DFT results

Within DFT (LDA), ordered Sn0.1Ge0.3Si0.6 (R3m) is found to have a formation enthalpy of 0.06 eV per atom.
Within DFT (LDA), Mg3Al2O6 (R3m) (remark: doubtful: it includes the strain energy of another functional's geometry) is found to have a formation enthalpy of -2.94 eV per atom.
Within rVV10, C10H4F2O2Te (Pnma) is found to have a formation enthalpy of -0.27 eV per atom.
La2Sb4O8BrCl (I4/mmm) was studied in MS0 (remark: doubtful: it includes the strain energy of another functional's geometry), where its formation enthalpy equals -2.06 eV per atom.
Within DFT-PBEsol, SnSi5Ge6 (C222) is found to have a formation enthalpy of 0.04 eV per atom.
Within DFT-PBEsol, Ti8Fe6IrRh (I4/mmm) is found to have a formation enthalpy of -0.55 eV per atom.
Within DFT-PBEsol, YAsO4 (P21/c) is found to have a formation enthalpy of -2.31 eV per atom.
Within DFT (r2SCAN), KCu4Bi3 (P4/mmm) is found to have a formation enthalpy of 0.06 eV per atom.
BaBi2S4 (Cmcm) was studied in DFT (LDA) (remark: doubtful: it includes the strain energy of another functional's geometry), where its formation enthalpy equals -0.98 eV per atom.
CoGaGe (P4/nmm) was studied in DFT (r2SCAN), where its formation enthalpy equals -0.16 eV per atom.
Within hybrid DFT (HSE06), MgGeO3 (R3) (R3 ordering, 88% unlike pairs) is found to have a formation enthalpy of -2.18 eV per atom. As measured, MgGeO3 (phase not stated) has a formation enthalpy of -1208.3 kJ/mol, or -2.5046 eV/atom (298 K).
TaCoIr (P63/mmc) was studied in DFT (r2SCAN), where its formation enthalpy equals -0.42 eV per atom.
Ti3Pt2NiSi3 (Imm2) was studied in DFT-PBEsol, where its formation enthalpy equals -0.91 eV per atom.
Within hybrid DFT (HSE06), ZrTiVN4 (Cmc21) is found to have a formation enthalpy of -1.41 eV per atom.
Co2N (Pnnm) was studied in hybrid DFT (HSE06), where its formation enthalpy equals 0.56 eV per atom.
Within DFT-PBEsol, BaAgPO4 (P-421m) is found to have a formation enthalpy of -2.12 eV per atom.
CaMg5Ga2 (Immm) was studied in DFT (r2SCAN), where its formation enthalpy equals -0.21 eV per atom.
Within rVV10, TaIr3Al2 (P63/mmc) (remark: doubtful: it includes the strain energy of another functional's geometry) is found to have a formation enthalpy of -0.71 eV per atom.
Within PET-OMAD-S (machine-learned potential), CaB2Se4 (I4/m) is found to have a formation enthalpy of -0.58 eV per atom.
VTiCN (R3m) was studied in optB88-vdW, where its formation enthalpy equals -1.23 eV per atom.
MgNiPI (Pmm2) was studied in DFT (r2SCAN), where its formation enthalpy equals -0.32 eV per atom.
Within PET-MAD-S 1.6 (machine-learned potential), Ta4SnC2S (P-6m2) is found to have a formation enthalpy of -0.65 eV per atom.
Co2NiPt3 (P3m1) was studied in DFT (LDA) (remark: doubtful: it includes the strain energy of another functional's geometry), where its formation enthalpy equals 0.04 eV per atom.
Pd8CuAgIn6 (I4/mmm) was studied in DFT (r2SCAN), where its formation enthalpy equals -0.46 eV per atom.